crystal & space group & system & method & remark & result \\
\hline
Pd12Ag3Cu & P4/mmm & neutral Pd vacancy (site 3 of 5), 32-atom cell, from the pure elements & r2SCAN+SOC & doubtful: it includes the strain energy of another functional's geometry & E_f 1.2 eV \\
GeSbTe3 & R3m & - & LDA & - & formation energy -0.1 eV per atom \\
(110)-oriented tetragonal CuNb5 surface & P4/mmm & 9.3 Å film & rev-vdW-DF2 & - & WF 4.7 eV \\
rhombohedral HfSe8Zr3 & R-3m & - & HSE06+D3 & - & calculated min. direct gap 0.943 eV; m_h* (harmonic average over directions) 0.279 mₑ \\
(10-10)-oriented hexagonal magnesium nitride surface & P63/mmc & 9.0 Å film & PBEsol & - & ionization potential (IP) 3.4 eV \\
monoclinic AlB4InN2Sb4 & Cm & - & PBEsol & doubtful: the average over energy may be far from the value at the Fermi level itself, and can even change the other way & electronic density of states near the Fermi level (within about 0.4 eV) 0.118 states/eV per atom \\
ScAu5 & C2/m & (010) surface, 6.1 Å film & PBEsol & - & mean NN distance 2.828 Å; slab thickness between the outermost nuclei 4.010 Å; min. internuclear distance 2.809 Å \\
Ga2Mg2S2Se3 & - & sheet & PBEsol & - & ionization potential (IP) 4.9 eV \\
kesterite-type Ag2GeSe4Zn & - & - & HSE06 & - & calculated largest spacing between adjacent energy levels near the Fermi level 1.279 eV; calculated gap between the highest occupied and lowest unoccupied levels 1.279 eV \\
monoclinic Ca2Sr5 & C2/m & neutral vacant Sr site (site 3 of 3), 28-atom cell & r²SCAN & - & average nearest-neighbor outward relaxation at the defect site -0.028 Å; maximum change in position of a host atom 0.177 Å \\
monoclinic Cd2Hg2S2SeTe & Cm & - & TM & doubtful: it includes the strain energy of another functional's geometry & formation energy referenced to the P3m1 phases of Cd2Hg2SeTe3 and Cd2Hg2SeS3 3.859 meV atom⁻¹ \\
tetragonal CrRh6Sn & P4/mmm & Sb substituting for Sn, 1 in 4 & r²SCAN & - & a-axis length 3.848 Å; unit-cell parameter c 7.710 Å; mean dopant–neighbour distance over the 12 closest atoms 2.771 Å; volumetric strain based on volume per atom 0.050 % \\
tetragonal Cl2Rb & I4/mmm & neutral interstitial Rb, 30-atom cell & r²SCAN & doubtful: this method may have relaxed the cell to another structure than the given one & largest atomic spin magnetic moment 0.381 μB \\
hexagonal La2LuO6Sc & P-6m2 & - & r2SCAN+D3(BJ)-ATM & - & formation energy -3.8 eV per atom \\
(10-11)-oriented rhombohedral C4Zr5 surface & R-3m & 11.5 Å film & HSE06 & - & electronic density of states near the Fermi level (within about 0.2 eV) 0.356 states/eV per atom \\
tetragonal Ga3RhSr & I4mm & - & PET-MAD-S 1.6 (machine-learned potential) & - & lowest q = 0 optical phonon frequency ν_opt (minus sign if imaginary) 73.11 cm-1 \\